magnesium in place of an tantalum atom in amorphous Ta36Si14N50, mean over sites by DFT (r2SCAN) (remark: a learned potential made the glass) -> Bader charge of Mg 1.69 e, Bader volume of Mg 4.7 Å³, magnetic moment of Mg 0.0 μB, distance from Mg to its nearest atom 2.06 Å
Pt (Fm-3m), Mg on Pt's site at the coherent twin boundary on (111) by DFT (r2SCAN) -> Bader charge of Mg (on the site nearest the fault plane) 1.66 e, distance from Mg to its nearest atom (on the site nearest the fault plane) 2.768 Å, Bader charge of Mg (far from the fault) 1.66 e, distance from Mg to its nearest atom (far from the fault) 2.757 Å, relaxation volume (far from the fault) -0.6 Å³
alpha-quartz SiO2 (#154), Al_{Si}-Mg_{Si} complex, charge -1, atom: Mg with 4 O at 1.80 to 2.02 Å, part of the defect by DFT (r2SCAN) -> Bader charge of Mg (ground state) 1.67 e
a-InGaZnO4 (6.9 OH/nm²), Mg atom (bonded to 6 C, and to 2 O of the surface) of intact adsorbed MgCp2, coverage 0.86 per nm² by r²SCAN on r²SCAN+rVV10 geometries (remark: one small patch, and a learned potential made the glass; the surface is metastable, as it has a lower form; partly dissociated, with a bond stretched by over 18%; a bond of the surface opens) -> Bader charge of Mg (ground state) 1.68 e, Bader charge of Mg (with the core hole, counting its charge) 2.15 e, adsorbate's gain of Bader electrons with the core hole (which overstates the charge transfer) 0.21
WC (#187), diffusion of interstitial magnesium by DFT (r2SCAN) -> Bader charge of Mg (in the lowest state) 1.53 e, magnetic moment of Mg (in the lowest state) 0.0 μB, relaxation volume (in the lowest state) 14.3 Å³, shortest Mg-C distance (in the lowest state) 1.87 Å, shortest Mg-W distance (in the lowest state) 2.33 Å
MgO, Cl_{O}, charge +1, atom: Mg with 5 O at 1.94 to 2.12 Å and 1 Cl at 2.32 Å, 2.3 Å from the defect by DFT (r2SCAN) -> Bader charge of Mg (ground state) 1.66 e, change in the Bader charge of Mg (from the perfect crystal) -0.01 e
single Mg atom on Se-deficient freestanding monolayer InSe, one Se atom removed from the top surface, where it lands from above by r²SCAN+rVV10 -> Bader charge of Mg 1.51 e, Hirshfeld moment of Mg 0.00 μB, net spin moment 0 μB, shortest Mg-Se distance 2.46 Å, shortest Mg-In distance 2.83 Å
interstitial Mg atom in a-SiO2 with an OH:Si ratio of 1:6, charge +2, mean over cells' lowest sites by DFT (r2SCAN) (remark: the glass is a bond-switching model) -> Bader charge of Mg 1.79 e, net spin moment 0 μB
Mg_i in amorphous TiSi, relaxed from the largest voids, mean over sites by DFT (r2SCAN) (remark: a learned potential made the glass) -> Bader charge of Mg (at the easiest hop's saddle) 1.51 e, Bader volume of Mg (at the easiest hop's saddle) 6.0 Å³, magnetic moment of Mg (at the easiest hop's saddle) 0.0 μB, distance from Mg to its nearest atom (at the easiest hop's saddle) 2.48 Å
an extra Mg atom in amorphous Al2SiO5, charge +2, mean over cells by DFT (r2SCAN) (remark: a learned potential made the glass) -> Bader charge of Mg (at the transition state of migration) 1.77 e, net spin moment (at the transition state of migration) 0 μB, distance from Mg to its nearest atom (at the transition state of migration) 2.00 Å, strain energy of the glass (at the transition state of migration) 4.00 eV
monoclinic HfO2 (P21/c), Mg on Hf's site next to a vacancy of O, charge 0, on the O site with 3 Hf at 2.04 to 2.14 Å, atom: Mg with 6 O at 2.05 to 2.28 Å, part of the defect by DFT (r2SCAN) -> Bader charge of Mg (ground state) 1.70 e
Nb (#229), substitutional Mg on the Nb site at the maximum of the generalized stacking fault energy (GSFE) curve for 1/2[1-11] slip on the (110) plane by DFT (r2SCAN) -> Bader charge of Mg (on the site nearest the fault plane) 1.48 e, distance from Mg to its nearest atom (on the site nearest the fault plane) 2.887 Å, Bader charge of Mg (far from the fault) 1.50 e, distance from Mg to its nearest atom (far from the fault) 2.931 Å, relaxation volume (far from the fault) 1.7 Å³
interstitial Mg impurity in carbon-doped silicon oxide (SiCOH) with 2 CH3 per 3 Si, charge +1, mean over cells' lowest sites by DFT (r2SCAN) (remark: the glass is a bond-switching model) -> Bader charge of Mg 1.11 e, net spin moment 1 μB
Mg single atom + V_S(top) in free-standing 1T-HfS2 monolayer, where it lands from below by r²SCAN+rVV10 -> Bader charge of Mg 1.68 e, Hirshfeld moment of Mg 0.01 μB, net spin moment 2 μB, shortest Mg-S distance 2.34 Å
an extra Mg atom in amorphous GeO2, charge 0, mean over cells' lowest sites by DFT (r2SCAN) (remark: a learned potential made the glass) -> Bader charge of Mg 1.77 e, net spin moment 0 μB
one Mg atom on unsupported monolayer hexagonal BN containing a Stone-Wales defect, where it lands from below by r²SCAN+rVV10 (remark: the atom heals the defect) -> Bader charge of Mg 0.20 e, Hirshfeld moment of Mg 0.00 μB, net spin moment 0 μB, shortest Mg-B distance 2.98 Å